Simulation summary

Experiment gives Lu5Si3 (P63/mcm) a density of 8.884 g/cm³ (X-ray). When Lu5Si3 in P63/mcm, No. 193 is calculated with r²SCAN, the ρ_calc is 8.95 g/cm^3, the formation energy with respect to competing phases is -70 meV/atom, the crystal binding energy relative to isolated atoms is 5.22 eV/atom and the DOS(E_F) is 0.46 per eV per atom.